DFT results

## Sr4MgSe5 in R-3m
r2SCAN results
heat of formation: -2.16 eV per atom

## SrGe3Si in I4mm
r2SCAN results
remark: doubtful: two programs disagree under PBEsol
cell length c: 9.122 angstrom

## β-Sn3N4
LDA results
volume: 15.9 A^3/atom

## orthorhombic BaSi2, +0.5% uniaxial strain along [001]
PBEsol results
remark: doubtful
average high-frequency dielectric constant: 14.03
direction-averaged n(0): 3.745